First-principles data

According to DFT (PBEsol), Ca substituting for Ba in cubic BaSnO3 [Pm-3m] (1 in 8) has a lattice parameter along the a axis of 4.123 Å, an average distance from the impurity site to the 12 nearest atoms of 2.879 Å and an atomic volume change ΔΩ/Ω<sub>0</sub> of -0.861 %.
At the MACE-MPA-0 (machine-learned potential) level, ordered Zn<sub>0.75</sub>Cd<sub>0.25</sub>O [Pm-3m] shows a bulk modulus of 155 GPa.
According to SevenNet-0 (machine-learned potential), RuCuAl4 [P4/mmm] has a ΔH<sub>f</sub> of -0.34 eV per atom.
According to vdW-DF2, VSn<sub>2</sub>PtS<sub>8</sub> [P2] (remark: doubtful: it includes the strain energy of another functional's geometry) has a ΔH<sub>f</sub> of -0.46 eV per atom.